Calculated properties

At the r2SCAN+rVV10 level, Sr3Al2P4 (Pnnm, orthorhombic) shows an rms displacement u_rms of Sr along [100] at T = 298 K of 0.116 angstrom, a square root of the b-axis mean-square displacement of Sr at 298 K of 0.096 angstrom, an rms vibrational amplitude of strontium in the c direction at 298 K of 0.086 angstrom, an rms displacement u_rms of Al along [100] at T = 298 K of 0.092 angstrom, a square root of the b-axis mean-square displacement of Al at 298 K of 0.082 angstrom and an rms vibrational amplitude of aluminum in the c direction at 298 K of 0.090 angstrom.
According to r2SCAN meta-GGA, ZnMnCrS4 (Imma, orthorhombic) has an rms displacement u_rms of Zn along [100] at T = 298 K of 0.096 angstrom, a square root of the b-axis mean-square displacement of Zn at 298 K of 0.094 angstrom, an rms vibrational amplitude of zinc in the c direction at 298 K of 0.095 angstrom, an rms displacement u_rms of Mn along [100] at T = 298 K of 0.084 angstrom, a square root of the b-axis mean-square displacement of Mn at 298 K of 0.088 angstrom and an rms vibrational amplitude of manganese in the c direction at 298 K of 0.089 angstrom.
At the r2SCAN meta-GGA level, Na5Zr2F13 (C2/m, monoclinic) shows an rms displacement u_rms of F along [100] at T = 298 K of 0.132 angstrom, a square root of the b-axis mean-square displacement of F at 298 K of 0.137 angstrom and an rms vibrational amplitude of fluorine in the c direction at 298 K of 0.128 angstrom.
At the r2SCAN meta-GGA level, NaCdPO4 (Pnma) shows an rms displacement u_rms of Na along [100] at T = 298 K of 0.135 angstrom, a square root of the b-axis mean-square displacement of Na at 298 K of 0.111 angstrom, an rms vibrational amplitude of sodium in the c direction at 298 K of 0.103 angstrom, an rms displacement u_rms of Cd along [100] at T = 298 K of 0.081 angstrom, a square root of the b-axis mean-square displacement of Cd at 298 K of 0.084 angstrom and an rms vibrational amplitude of cadmium in the c direction at 298 K of 0.090 angstrom.